Calculated properties

Q: What does PBEsol on HSE06 geometries give for Ni replacing Ti (Ni_Ti) in anatase TiO₂ (charge +2, spin 1, about C2 symmetry, nucleus: O with 3 Ti at 1.91 to 2.00 Å, 2.72 Å from the atom with the most spin, mean of 2 alike) (remark: a lower, rearranged state exists)?
A: The isotropic ¹⁷O hyperfine constant A_iso is -2.89 MHz, the A_dip(¹⁷O) (A∥ = A_iso + 2A_dip) is -4.72 MHz, the ¹⁷O NQCC is -1.11 MHz and the ∫(ρ↑ − ρ↓) dV over the atom's Voronoi cell is 0.059 electrons.

Q: What does r2SCAN give for Zn₀.₆₇Mg₀.₃₃O constrained to the flat-layered hexagonal structure and containing 8.33% Li on a cation basis plus compensating V_O on 4.17% of the O sublattice (unstressed, disorder represented by a single Zn₂₈Mg₁₆Li₄O₄₆ quasirandom cell) (remark: not checked against measurements)?
A: The E − Ewz is 35.4 meV per formula unit.

Q: What does rev-vdW-DF2 give for the band of the wag of NH2 bonded to Hf and Si (the 3rd highest in wavenumber of 4 such; one mode per cell) at the reacting site after the step N-H* + HfI4 → N-HfI3* + HI on β-Si₃N₄(0001) with 6.0 NH₂/nm² and 6.0 NH/nm² (simulation cell of 1.5 nm²) (remark: not checked against measurements; the product may have lower forms)?
A: The infrared band strength per cell for out-of-plane polarisation is 43 km/mol.

Task: estimate the result of a mean-field microkinetic model on rev-vdW-DF2 (worse than guessing on published processes) for the Ir(C₂H₄)₂(acac)/purge/O₂/purge/H₂/purge cycle for thermal ALD of Ir on Ir(211) (doses: 10 Pa for 2 s then 100 Pa for 10 s then 100 Pa for 10 s, with 5 s purges, acac: acetylacetonate) (remark: this model missed its lab check; every site acts as a step edge in the model; the model has no sink for the precursor's carbon, so any that stays limits growth; the precursor may go on decomposing, so the real window may end far lower; the film may be impure).
Answer: T_low of the atomic layer deposition window, scanned from 50 to 400 °C 150 °C